Computed values

bare (110) face of Cu, recoil ejection of Cu from the surface, kick 50° from the outward normal at a random open azimuth to the Cu atom, which has 7 Cu-Cu bonds to the surface and is outermost, 0.72 nm² cell at 0 K, one trajectory after a recoil of 10.89 eV by r2SCAN molecular dynamics (remark: may be off, as the trajectory didn't conserve energy well) -> kinetic energy of Cu along the surface normal at t = 134.02 fs 0.63 eV, kinetic energy of Cu along the surface normal at t = 173.85 fs 0.42 eV